Computed values

surface-hydroxylated m-ZrO2(-111) having 4.5 bridging hydroxyls (OH) per nm² and then taking up 0.8 HF/nm², in-plane supercell area: 1.33 nm2 by r2SCAN+rVV10 (remark: a rebuilt layer, which a real surface needn't reach; from a provisional projection) => mean F-Zr ICOHP (added F bonded to 1 Zr) -4.97 eV, mean F-Zr bond order ICOBI (added F bonded to 1 Zr) 0.58